wollastonite-type CaGeO3 by r2SCAN meta-GGA → single-crystal elastic constant C44 51.9 GPa, single-crystal elastic constant C55 22.3 GPa, single-crystal elastic constant C66 38.9 GPa, single-crystal elastic constant C14 -0.3 GPa, single-crystal elastic constant C15 4.5 GPa, single-crystal elastic constant C16 -0.9 GPa
TiZrSb (space group Pnma, orthorhombic) by r2SCAN meta-GGA → 4d-projected local density of states at the Fermi level per eV per zirconium atom 0.59, 3d-projected local density of states at the Fermi level per eV per titanium atom 0.77, 5s-projected local density of states at the Fermi level per eV per antimony atom 0.005, 5p-projected local density of states at the Fermi level per eV per antimony atom 0.041
Ti4MnS8 (space group C2/m, monoclinic) by r2SCAN meta-GGA → single-crystal elastic constant C46 -7.6 GPa
chalcopyrite-type ZnGeP2 by r2SCAN meta-GGA → DOS-weighted average of E − E_VBM over occupied P 3p states -3.22 eV